Simulation summary

| crystal | space group | system | theory | result |
|---|---|---|---|---|
| tetragonal GdSCl | P4/nmm, tetragonal | - | HSE06 | largest on-site spin moment 6.866 Bohr magnetons |
| orthorhombic MgV2O5 | Cmcm, orthorhombic | -2.4% uniaxial deformation along [001] | vdW-DF-cx | largest on-site spin moment 0.988 Bohr magnetons |
| monoclinic InFeGaF6 | C2, monoclinic | up-down-up-down spin configuration | HISS | largest on-site spin moment 3.504 Bohr magnetons; energy relative to the FM-initialized state -0.184 meV per Fe atom |
| monoclinic Na3CrH6 | C2/m, monoclinic | (001) biaxial strain, ε = -1.5% | mBJ | largest on-site spin moment 2.847 Bohr magnetons; median ħω of optical transitions 8.471 eV |